Computed values

Calculations on GaAl2N3 [Cm] (+1.5% biaxial strain in the (010) plane, other dimensions held) with LDA yield a hole effective mass mh* harmonically averaged over directions of 0.650 m_0. With RPBE, we obtain for ScAlO₃ [R3c, rhombohedral] a hole effective mass mh* harmonically averaged over directions of 1.129 m_0. With PBE, we obtain for LuFeAl₂O₆ [R32, rhombohedral] (remark: not the ground state) a hole effective mass mh* harmonically averaged over directions of 0.772 m_0 and a maximum spin magnetic moment on a single atom of 3.948 μ_B. Calculations on CaCO₃ [Pnma, orthorhombic] (+2% biaxial (010) strain at constant perpendicular cell length) with PBE+D3(BJ) (remark: doubtful) yield a hole effective mass mh* harmonically averaged over directions of 3.030 m_0. Calculations on K₅Sr₂P₃ [Fmmm, orthorhombic] with LDA yield a hole effective mass mh* harmonically averaged over directions of 0.684 m_0. Calculations on antifluorite Mg₂Ge (at p = 1 GPa) with r2SCAN yield a hole effective mass mh* harmonically averaged over directions of 0.207 m_0 and a melting temperature Tm of 1486 K. As measured, Mg2Ge (CaF2 type, Fm-3m) at ambient pressure has a hole mass of 0.31 m_e (two degenerate upper valence bands, single value) and a melting point of 1115 °C (congruent, thermal analysis). Calculations on PbSrTi₂O₆ [P4/mmm, tetragonal] with PBE (remark: doubtful) yield a hole effective mass mh* harmonically averaged over directions of 1.465 m_0. With PBEsol, we obtain for Ga₂AlAsSb₂ [Imm2, orthorhombic] a hole effective mass mh* harmonically averaged over directions of 0.088 m_0.